Calculated properties

Sc-Hf-Rh compound Sc2HfRh9 (space group P4/mmm)
functional: r²SCAN
mean Bader basin volume (Sc): 9.2 Å³
mean Bader basin volume (Hf): 11.5 Å³
mean Bader basin volume (Rh): 16.5 Å³

La2CuGe6 (lanthanum copper germanide) (space group Amm2)
functional: r²SCAN
states at the Fermi level per eV per atom of its element (La 5d): 0.34
states at the Fermi level per eV per atom of its element (La 4f): 0.069
states at the Fermi level per eV per atom of its element (Cu 3d): 0.080
states at the Fermi level per eV per atom of its element (Ge 4s): 0.025
states at the Fermi level per eV per atom of its element (Ge 4p): 0.22

ThCr2Si2-type TlCo2Se2 (space group I4/mmm)
functional: r²SCAN
bulk over shear modulus: 2.01
longitudinal sound speed: 3.14 km/s
transverse sound speed: 1.72 km/s
mean sound speed: 1.92 km/s
Debye temperature: 207 K
minimum lattice thermal conductivity: 0.48 W/(m K)

Pt5GeSi (space group P4/mmm)
functional: r²SCAN
states at the Fermi level per eV per atom of its element (Pt 5d): 0.13
states at the Fermi level per eV per atom of its element (Ge 4s): 0.019
states at the Fermi level per eV per atom of its element (Ge 4p): 0.10
states at the Fermi level per eV per atom of its element (Si 3p): 0.019

Pd6S (space group P-31c)
functional: r²SCAN
remark: metallic, and in good metals electrons carry most of the heat
bulk over shear modulus: 4.85
longitudinal sound speed: 4.35 km/s
transverse sound speed: 1.75 km/s
mean sound speed: 1.98 km/s
Debye temperature: 237 K
minimum lattice thermal conductivity: 0.71 W/(m K)

Al2(Se2O5)(SeO3)2 (space group Pc)
functional: r²SCAN
bulk over shear modulus: 1.77
longitudinal sound speed: 5.68 km/s
transverse sound speed: 3.23 km/s
mean sound speed: 3.59 km/s
Debye temperature: 450 K
minimum lattice thermal conductivity: 1.2 W/(m K)

Cu-Al compound Cu3Al (space group I4/mmm)
functional: r²SCAN
unscreened plasma energy of free electrons: 8.73 eV
least unscreened plasma energy over polarisations: 8.45 eV
lowest plasmon: 17.93 eV
plasmonic quality −ε1/ε2 at 633 nm: 3.8
sunlight absorbed by an opaque piece: 22 %
daylight through a 10 nm film: 54 %

LaBiF6 (lanthanum bismuth fluoride) (space group Amm2)
functional: r²SCAN+SOC
valence spin splitting: 16 meV
conduction spin splitting: 48 meV
conduction spin splitting coefficient α: 0.35 eV Å